DFT results

r²SCAN+rVV10 predicts that C5H6N4O3 (space group P21/c, monoclinic) has a hull distance of 231 meV/atom, an atomisation energy per atom of 4.81 eV/atom and a ρ_calc of 1.85 g/cm^3. r²SCAN predicts that YFeCuSi2 (space group I-4m2) has a resistivity–mean free path product along the worst axis of 22.4 ×10⁻¹⁶ Ω m². r²SCAN+U gives MnFeTi2O6 (space group P1, triclinic) a ⟨V_Bader⟩(Mn) of 9.8 Å3, a ⟨V_Bader⟩(Fe) of 9.5 Å3, a ⟨V_Bader⟩(Ti) of 7.0 Å3 and a ⟨V_Bader⟩(O) of 12.4 Å3. r²SCAN gives CrPuO4(OH)2 (space group P-1, triclinic) a Cr-projected spin moment magnitude from a calculation with spin-orbit coupling of 2.16 Bohr magnetons, a Pu-projected spin moment magnitude from a calculation with spin-orbit coupling of 1.41 Bohr magnetons and a net μ_spin (SOC) of 3.94 μB per formula unit. r²SCAN predicts that FePt2Cu (space group Pmmm, orthorhombic) (remark: metallic, and in good metals electrons carry most of the heat) has a B/G of 2.76, a compressional wave velocity of 4.59 km/s, a vt of 2.27 km/s, a mean acoustic wave velocity of 2.55 km/s, a Debye temperature θD of 317 K and a minimum lattice thermal conductivity of 0.89 W/(m·K). r²SCAN+rVV10 predicts that C6H9N5O4 (space group P-1, triclinic) has a m*h,a of 1.4 m_e. r²SCAN gives Sc6ZnSb2 (space group P-62m) an average partial charge on scandium by Bader partitioning of 1.23 e, an average partial charge on zinc by Bader partitioning of -2.83 e and an average partial charge on antimony by Bader partitioning of -2.29 e. r²SCAN predicts that Mg3RuPd2Ga3 (space group P-62m, hexagonal) has a shear modulus G of 42.3 GPa, a Young modulus of 112 GPa, a Poisson's ratio of 0.32, a ρ_calc of 6.84 g/cm^3, a bulk modulus of elasticity of 103 GPa and a universal elastic anisotropy index of 0.26. r²SCAN shifted to the HSE06 gap predicts that MgIn2O4 (space group Cm, monoclinic) has a refractive index n at 47° from [100] (λ = 589 nm) of 1.95, a n (λ = 589 nm, E at 39° to c) of 1.97 and a RI at 589 nm (along b) of 1.99. r²SCAN predicts that YZrGe4 (space group Amm2, orthorhombic) has a L* value of 77, a CIELAB a* (+ red, − green) of 2, a CIELAB b* (+ yellow, − blue) of 1 and a colour coordinate C* (CIELAB) of 2. r²SCAN predicts that CaCu (space group Cmcm, orthorhombic) has a minimum Cu–Cu interatomic distance of 2.45 Å and a closest Ca–Cu contact distance of 2.99 Å. r²SCAN gives Ni5Zn2Sb (space group I4/mmm) a DOS(EF) of 0.52 per eV per atom. r²SCAN predicts that Ni3Cu2Zn3 (space group Immm, orthorhombic) has a volume of 11.6 Å^3/atom. r²SCAN predicts that BaCoZn3 (space group Pm-3m, cubic) has a net magnetization of 0.00 μB per atom. r²SCAN predicts that Nb2V2W (space group Cmcm) has a fractional change in magnetic moment per fractional change in volume of 15.2 and a bulk modulus of elasticity of 180 GPa. r²SCAN gives La3Cu4Ge4 (space group Immm) a main component Vzz of the EFG tensor at Cu of -1.98 ×10²¹ V/m², an electric field gradient asymmetry η at the copper nucleus of 0.50, a Cu NQCC (absolute value) of 10.5 MHz and a highest-frequency Cu NQR line of 5.49 MHz. r²SCAN gives Ag13In5 (space group Pm, monoclinic) a DOS(EF) of 0.24 per eV per atom. r²SCAN gives SrYNi2Si4 (space group Amm2) an average partial charge on strontium by Bader partitioning of 1.31 e, an average partial charge on yttrium by Bader partitioning of 1.71 e, an average partial charge on nickel by Bader partitioning of -0.84 e and an average partial charge on silicon by Bader partitioning of -0.33 e. r²SCAN gives CuAuSe3S (space group P21/m, monoclinic) a S NQCC (absolute value) of 23.7 MHz and a highest-frequency S NQR line of 12.1 MHz. r²SCAN gives KCuPO4 (space group P21, monoclinic) a B/G of 2.21, a compressional wave velocity of 5.11 km/s, a vt of 2.72 km/s, a mean acoustic wave velocity of 3.04 km/s, a Debye temperature θD of 374 K and a minimum lattice thermal conductivity of 1.0 W/(m·K). r²SCAN predicts that TaFe2Pt (space group I-4m2) has a closest Fe–Pt contact distance of 2.66 Å and a closest Ta–Fe contact distance of 2.66 Å. r²SCAN gives CaPt2AlGe (space group P4/nmm, tetragonal) a heat of formation of -0.99 eV/atom. r²SCAN predicts that PbNbF7 (space group P21/m, monoclinic) has a calculated band gap of 4.77 eV. r²SCAN predicts that NiPdAs (space group Pnma, orthorhombic) has an average partial charge on nickel by Bader partitioning of 0.13 e, an average partial charge on palladium by Bader partitioning of -0.10 e and an average partial charge on arsenic by Bader partitioning of -0.03 e.